Formula	System	Theory	Remark	Result
Al2O3(1-102) (α phase, clean surface)	ordered monolayer of the amine C6H7N (R-NH2 → RNH2*, R = phenyl)	optB88-vdW on rev-vdW-DF2 geometries	not checked against measurements; a small difference, which magnifies errors	grafting energy per additional molecule between grafting densities of 2.74 and 4.11 nm⁻² (negative = favourable) -2.0 eV
bare Ir(111) surface	ordered monolayer of the phosphonic acid C6H7O3P (R-PO(OH)2 → RPO3H* + ½ H2, R = phenyl)	rev-vdW-DF2	not checked against measurements; a thicker slab probably binds a little more strongly; a small difference, which magnifies errors	grafting energy per additional molecule between grafting densities of 3.93 and 4.49 nm⁻² (negative = favourable) -1.1 eV; grafting energy per additional molecule between grafting densities of 4.49 and 5.24 nm⁻² (negative = favourable) -1.3 eV
adsorbate-free GaN(10-10)	ordered monolayer of the thiol C6HF5S (R-SH → RS* + H*, R = pentafluorophenyl, H* on a surface anion)	optB88-vdW on rev-vdW-DF2 geometries	not checked against measurements; a small difference, which magnifies errors	grafting energy per additional molecule between grafting densities of 2.43 and 3.04 nm⁻² (negative = favourable) -3.5 eV; grafting energy per additional molecule between grafting densities of 3.04 and 4.06 nm⁻² (negative = favourable) -2.5 eV
bare tetragonal SrTiO3(001), TiO2-ended	ordered monolayer of the carboxylic acid C9H18O2 (R-COOH → RCOO* + H*, R = octyl, H* on a surface anion)	optB88-vdW on rev-vdW-DF2 geometries	not checked against measurements; a small difference, which magnifies errors	grafting energy per additional molecule between grafting densities of 3.30 and 4.95 nm⁻² (negative = favourable) -1.9 eV
bare rutile SnO2(110)	ordered monolayer of the sulfonic acid C8H18O3S (R-SO3H → RSO3* + H*, R = octyl, H* on a surface anion)	r²SCAN+rVV10 on rev-vdW-DF2 geometries	not checked against measurements; sensitive to the slab's thickness; a small difference, which magnifies errors	grafting energy per additional molecule between grafting densities of 2.33 and 3.11 nm⁻² (negative = favourable) -2.4 eV
bare β-Ga2O3(010)	ordered monolayer of the amine C6H7N (R-NH2 → RNH2*, R = phenyl)	BEEF-vdW on rev-vdW-DF2 geometries	not checked against measurements; the uncoated surface has a lower, rebuilt form; a small difference, which magnifies errors	grafting energy per additional molecule between grafting densities of 1.46 and 2.91 nm⁻² (negative = favourable) -1.2 eV; grafting energy per additional molecule between grafting densities of 2.91 and 4.37 nm⁻² (negative = favourable) -0.9 eV
hydroxylated (-111) surface of monoclinic ZrO2, with 4.5 bridging OH per square nanometre	ordered monolayer of the silanetriol C18H40O3Si (O-H* + R-Si(OH)3 → O-Si(OH)2R* + H2O, R = octadecyl)	optB88-vdW on rev-vdW-DF2 geometries	not checked against measurements; the silanes aren't cross-linked; a small difference, which magnifies errors; at one density or more, includes a rearrangement of the surface; at one density or more, protons moved, so the layer isn't quite the equation's product	grafting energy per additional molecule between grafting densities of 2.25 and 4.51 nm⁻² (negative = favourable) -2.7 eV
bare rutile TiO2(110)	ordered monolayer of the thiol C10H5F17S (R-SH → RS* + H*, R = 1H,1H,2H,2H-perfluorodecyl, H* on a surface anion)	r²SCAN+rVV10 on rev-vdW-DF2 geometries	not checked against measurements; sensitive to the slab's thickness; a small difference, which magnifies errors; at one density or more, protons moved, so the layer isn't quite the equation's product	grafting energy per additional molecule between grafting densities of 2.61 and 3.49 nm⁻² (negative = favourable) -1.8 eV
bare Pt(111) surface	ordered monolayer of the phosphonic acid C18H39O3P (R-PO(OH)2 → RPO3* + H2, R = octadecyl)	rev-vdW-DF2	not checked against measurements; a small difference, which magnifies errors	grafting energy per additional molecule between grafting densities of 3.75 and 4.28 nm⁻² (negative = favourable) -1.7 eV; grafting energy per additional molecule between grafting densities of 4.28 and 5.00 nm⁻² (negative = favourable) -0.4 eV
bare Au(111) surface	ordered monolayer of the carboxylic acid C7H5F9O2 (R-COOH → RCOO* + ½ H2, R = 1H,1H,2H,2H-perfluorohexyl)	optB88-vdW on rev-vdW-DF2 geometries	not checked against measurements; without the herringbone reconstruction; a small difference, which magnifies errors	grafting energy per additional molecule between grafting densities of 2.29 and 2.75 nm⁻² (negative = favourable) -0.1 eV; grafting energy per additional molecule between grafting densities of 2.75 and 3.43 nm⁻² (negative = favourable) -0.6 eV
adsorbate-free TiN(100)	ordered monolayer of the sulfonic acid C4H10O3S (R-SO3H → RSO3* + ½ H2, R = butyl)	rev-vdW-DF2	not checked against measurements; a small difference, which magnifies errors	grafting energy per additional molecule between grafting densities of 3.20 and 3.74 nm⁻² (negative = favourable) -2.1 eV; grafting energy per additional molecule between grafting densities of 3.74 and 4.48 nm⁻² (negative = favourable) -2.9 eV
bare Pd(111) surface	ordered monolayer of the amine C4H11N (R-NH2 → RNH2*, R = butyl)	BEEF-vdW on rev-vdW-DF2 geometries	not checked against measurements; r2SCAN+rVV10's magnetism here may be an artefact; a small difference, which magnifies errors	grafting energy per additional molecule between grafting densities of 3.81 and 4.36 nm⁻² (negative = favourable) -0.1 eV; grafting energy per additional molecule between grafting densities of 4.36 and 5.09 nm⁻² (negative = favourable) -0.4 eV
pristine m-HfO2(001)	ordered monolayer of the phosphonic acid C6H2F5O3P (R-PO(OH)2 → RPO3H* + H*, R = pentafluorophenyl, H* on a surface anion)	BEEF-vdW on rev-vdW-DF2 geometries	not checked against measurements; the surface may rebuild to a lower form; a small difference, which magnifies errors; at one density or more, protons moved, so the layer isn't quite the equation's product; at one density or more, includes a rearrangement of the surface	grafting energy per additional molecule between grafting densities of 2.53 and 3.79 nm⁻² (negative = favourable) -1.1 eV
bare Ti(0001)	ordered monolayer of the phosphonic acid C12H27O3P (R-PO(OH)2 → RPO3H* + ½ H2, R = dodecyl)	optB88-vdW on rev-vdW-DF2 geometries	not checked against measurements; r2SCAN+rVV10's magnetism here may be an artefact; a small difference, which magnifies errors; at one density or more, a packing that reacted further is lower, so the layer may not last; at one density or more, without spin, though the layer may be magnetic	grafting energy per additional molecule between grafting densities of 3.37 and 3.85 nm⁻² (negative = favourable) -4.8 eV
bare Rh(111) surface	ordered monolayer of the alcohol C10H5F17O (R-OH → RO* + ½ H2, R = 1H,1H,2H,2H-perfluorodecyl)	optB88-vdW on rev-vdW-DF2 geometries	not checked against measurements; a small difference, which magnifies errors	grafting energy per additional molecule between grafting densities of 2.30 and 2.68 nm⁻² (negative = favourable) -2.4 eV; grafting energy per additional molecule between grafting densities of 2.68 and 3.22 nm⁻² (negative = favourable) -1.3 eV